compound	symmetry	theory	result
HoPt3	Pm-3m	DFT (r2SCAN)	average Ho Bader charge 1.71 e; average Pt Bader charge -0.57 e
CoAl2	I4/mmm	DFT (r2SCAN)	average Co Bader charge -2.34 e; average Al Bader charge 1.17 e